compound	space group	case	theory	remark	result
α-quartz SiO2	P3221	F on O's site next to interstitial F, charge 0, C1 symmetry, atom: the defect's F with the shorter distance to its nearest Si, with 1 Si as neighbours	DFT-r2SCAN	-	highest local vibrational mode (LVM) frequency with only this atom allowed to move 748 cm-1; Einstein-oscillator wavenumber ν̃_E for one atom vibrating along its second-stiffest axis in an otherwise rigid lattice 283 cm-1; Einstein wavenumber along the softest principal axis (all other atoms fixed) 248 cm-1
cleavage of the Si–O bond by NH3 in water for the Si(OH)2F-OSi(OH)3 cluster model of SiO2	-	associative alternative to the lowest reaction path identified, at 1 M etchant with 3 more explicit waters	ωB97M-V/C-PCM//B3LYP-D4	this method missed its lab check	activation free energy at 25 °C (largest rise from the reactants or any earlier minimum) 109.4 kJ mol⁻¹
self-trapped holes (a peroxide at charge +2) in amorphous In-Zn oxide (In:Zn = 1:5)	-	on atoms within a few Å of an O site at the top of the valence band, originally bonded to Zn at 1.88 Å, Zn at 2.01 Å, Zn at 2.06 Å, Zn at 2.09 Å	DFT-HSE06	a learned potential made the glass; not checked against measurements, and a related check on crystals missed; a single hole may be bound too weakly; one site in one model	effective Hubbard correlation energy U of the defect -0.74 eV
C + I system (two neutral atoms in free space)	-	lowest-energy electronic solution found, classical scattering integral over the repulsive part of the pair potential, energy as ECM	scalar-relativistic LDA	not checked against measurements	σm at 100 eV 3.03 Å²; σm at 300 eV 1.70 Å²; σm at 1000 eV 0.798 Å²; σm at 3000 eV 0.344 Å²
non-crystalline In–Ga–Zn oxide with [In]:[Ga]:[Zn] = 2:1:1	-	Ga atom (neighbours O at 1.83, 1.87 and 1.92 Å; H at 1.60 Å; nearest metal In at 2.97 Å; 1.6 Å from the defect) at an O vacancy holding one H (charge +1; as H on metal; the missing O was bonded to 1 In, 1 Ga and 1 Zn; nearest metals Ga at 1.8 Å, In at 2.3 Å, Zn at 2.6 Å, Ga at 3.3 Å and Zn at 3.5 Å)	HSE06 on r²SCAN geometries	such values missed their lab check; a learned potential made the glass	⁷¹Ga quadrupole coupling C_Q (eQV_zz/h) 22.2 MHz; quadrupolar asymmetry 0.49
an adlayer of OH on Ir(111)	-	1.03 nm² cell	rev-vdW-DF2	lies above a mixture of thinner and denser layers in rev-vdW-DF2	Φ at 5.8 adsorbates per nm² 5.67 eV; mean net charge per adsorbate from Bader analysis, coverage 5.8 per nm² -0.40 e; Φ at 7.8 adsorbates per nm² 5.58 eV; mean net charge per adsorbate from Bader analysis, coverage 7.8 per nm² -0.39 e; Φ at 11.6 adsorbates per nm² 5.81 eV; mean net charge per adsorbate from Bader analysis, coverage 11.6 per nm² -0.37 e
alpha-aluminum oxide	-	Ta interstitial	r²SCAN with HSE06 band edges	a lower state may be missing; the guest may have taken a host atom's site	maximum stable charge state 5 e
hydrolytic cleavage of the gallium–phosphorus bond of the GaP model compound Ga(OH)2(H2O)-PH2 by H2O in an aqueous medium	-	hydrolysis in pure water, 4 additional explicit water molecules	ωB97M-V/C-PCM//B3LYP-D4	this method missed its lab check; the change with temperature is unreliable; the metal has fewer neighbors than in many solids, so may react far more easily than its film; the metal may hold too few waters; ωB97M-V's barriers on metals are below measured ones	base-10 logarithm of the per-bond Eyring rate (s⁻¹) in neat water at 80 °C 1.3; base-10 logarithm of the per-bond Eyring rate (s⁻¹) in neat water at 160 °C 2.4
GaAs (001) (clean, c(4x4) alpha phase)	-	reaction Zn(CH3)2(g) → ZnCH3* + CH3* (dissociative adsorption; ZnCH3 goes to the Ga atom and CH3 to the As atom) at the two atoms of one dimer (bare Ga and bare As), middle dimer of the dimer group, 1.28 nm² slab cell	r²SCAN+rVV10	-	length of the newly formed Zn-Ga bond in the product 2.49 Å; length of the newly formed C-As bond in the product 1.96 Å
BCl3 adsorbed on 4H-SiC(0001), with one H on each top Si atom	-	coverage 1.02 per nm², intact	r²SCAN+rVV10	-	deformation energy of the surface 0.00 eV; distortion energy of the adsorbate, E_dist,ads 0.00 eV; interaction energy between the distorted adsorbate and distorted surface -0.27 eV; nonlocal dispersion contribution to the adsorption energy -0.21 eV; zero-point energy change upon adsorption (ΔZPE) 0.01 eV; highest-frequency harmonic mode of the adsorbate 946 cm-1
O-vacancy defect in a-In-Ga-Zn-O of metal composition In:Ga:Zn = 3:1:1 (atomic)	-	S7 (168-atom structural model)	DFT-HSE06	a learned potential made the glass; not checked against measurements; the RPA puts such levels lower in energy	(+2/0) charge transition level below the conduction band minimum, between the most stable site of each charge state -0.37 eV
gas-phase oxidative addition of Si2H6 to IrCl(CO)3 to form Ir(SiH3)2Cl(CO)3	-	-	transition-state theory with Eckart tunneling on r²SCAN-D4//ωB97X-D3(BJ)	the same calculation in ωB97M-V missed its lab check on rates; may be far slower at low pressure	base-10 logarithm of the limiting high-pressure rate constant k∞ in cm³ molecule⁻¹ s⁻¹ at 100 °C -20.1; base-10 logarithm of the limiting high-pressure rate constant k∞ in cm³ molecule⁻¹ s⁻¹ at 200 °C -19.0; base-10 logarithm of the limiting high-pressure rate constant k∞ in cm³ molecule⁻¹ s⁻¹ at 300 °C -18.2; base-10 logarithm of the limiting high-pressure rate constant k∞ in cm³ molecule⁻¹ s⁻¹ at 400 °C -17.6
freestanding Hf0.5Zr0.5O2 membrane with (011) faces and 8 cation layers, derived from the polar oIII polymorph (Pca2_1)	-	polar axis c, Hf and Zr in alternate planes, at -3% biaxial strain, bare, faces named by its polarization as cut	r²SCAN on r²SCAN+rVV10 geometries	not checked against measurements	energy of the bulk counterpart under the same strain above the strain-free bulk P21/c phase 141.7 meV per cation
the Hf adatom on Al-terminated D022 Al3Hf(001)	-	top atoms shifted to the lowest form found in the cut's own cell	DFT-r2SCAN	this method missed its lab check on pure metals' adatoms; its lowest form is Hf on Al's site plus Al adatom; uses lower magnetic states in which it wasn't relaxed	hopping barrier 2.46 eV; diffusion activation energy Q = E_f + Em, stoichiometric crystal at 300 °C 3.19 eV; saddle-point energy relative to the unreconstructed defect 1.10 eV
Si3N4	P63/m	β-Si3N4-type structure, in tension along [0001], other stresses relaxed	DFT-r2SCAN	-	lateral strain ε_lat parallel to [2-1-10] at 15% axial extension -2.9 %; lateral strain ε_lat parallel to [2-1-10] at 17.5% axial extension -3.5 %; lateral strain ε_lat parallel to [2-1-10] at 20% axial extension -4.2 %; lateral strain ε_lat parallel to [2-1-10] at 22.5% axial extension -5.0 %; lateral strain ε_lat parallel to [2-1-10] at 25% axial extension -6.0 %; lateral strain ε_lat parallel to [2-1-10] at 26.2% axial extension -6.8 %
(0001)-oriented wurtzite Al0.67Sc0.33N between shorted (111)-oriented platinum electrodes	-	8 cation planes thick, ordered alloy with zigzag chains of the rarer cation, fcc Pt strained to fit the film, abrupt single-domain model, with 1/3 N removed for each outermost cation at its top interface, polarized away from the top interface	LDA on r²SCAN+rVV10 geometries	not checked against measurements	out-of-plane electric field in the film (negative when opposite to the polarization) 3.0 MV/cm